Computed values

Crystal & Symmetry & Case & Theory & Remark & Isotropic ⁷Li hyperfine coupling a [MHz] & Axial ⁷Li hyperfine coupling b (A∥ = a + 2b) [MHz] & Quadrupole coupling eQVzz/h of ⁷Li [MHz] & Net spin on the atom (in its Voronoi cell) [electrons] \\
\hline
monoclinic HfO2 & P21/c & N on O's site next to interstitial Li, charge +1, spin 1/2, on the O site with 3 Hf at a mean 2.08 Å, about C1 symmetry, nucleus: Li with 4 O at 1.81 to 2.27 Å, 1 N at 2.11 Å and 3 Hf at 2.46 to 2.75 Å, part of the defect, 2.11 Å from the atom with the most spin & r2SCAN on HSE06 geometries & this charge is never the stable one & -2.03 & 2.23 & 0.24 & 0.001 \\